Computed values

[finite-field PBEsol] amorphous SiO2 with 4.1 OH per nm², those unreacted O-H bonds that were held in place (4 per cell) around the step O-H* + SiMe3Cl → O-SiMe2Cl* + CH4, 1.5 nm² cell (remark: not checked against measurements; one small patch, and a learned potential made the glass; the product may have lower forms; each bond is taken as a local mode): summed infrared intensity of their stretches (after the step, field normal to the surface) = 35 km/mol
[finite-field PBEsol] otherwise H-saturated 4H-SiC(11-20) surface, those unreacted Si-H bonds that were held in place (4 per cell) around the step SiH4(g) → SiH3* + H* (at two bonded surface atoms (bare Si and bare C)), 1.1 nm² supercell (remark: not checked against measurements; each bond is taken as a local mode): summed infrared intensity of their stretches (before the step, field normal to the surface) = 89 km/mol
[finite-field PBEsol] H/Si(100)-(2×1) at 1 ML coverage (one H on each dimerized Si), those unreacted Si-H bonds that were held in place (7 per cell) around the step Si-H* + HfCl4 → Si-HfCl3* + HCl, 1.2 nm² supercell (remark: not checked against measurements; each bond is taken as a local mode): summed infrared intensity of their stretches (before the step, field normal to the surface) = 95 km/mol
[finite-field PBEsol] amorphous InGaZnO4 with 6.9 OH per nm², those unreacted O-H bonds that were held in place (5 per cell) around the step O-SiH2(NHtBu)* + H2O → O-SiH2(OH)* + tBuNH2 (earlier: SiH2(NHtBu)2 binds at O-H and loses NHtBu as tBuNH2), 1.2 nm² cell (remark: not checked against measurements; one small patch, and a learned potential made the glass; each bond is taken as a local mode): summed infrared intensity of their stretches (before the step, field normal to the surface) = 58 km/mol